{"formula": "ordered Ba0.75Sr0.25Te", "sg": "#221", "case": "-2% uniaxial strain along [110]", "xc": "DFT (PBEsol)", "electron effective mass [m₀]": 0.35}
{"formula": "ordered Sc0.4In0.4Ga0.2N", "sg": "#160", "xc": "r2SCAN meta-GGA", "directionally averaged hole effective mass (harmonic mean) [m₀]": 0.471}
{"formula": "ordered GaP0.25As0.75", "sg": "#160", "case": "-4.5% uniaxial strain along [0001], other dimensions held", "xc": "PET-OMAD-S (machine-learned potential)", "elastic strain energy [meV atom⁻¹]": 19.82, "axial stress under uniaxial loading (tensile positive) [GPa]": -6.594}
{"formula": "LaZn5 intermetallic", "sg": "#191", "xc": "DFT (PBE)", "DOS near E_F (about ±0.2 eV) [states/eV per atom]": 0.403}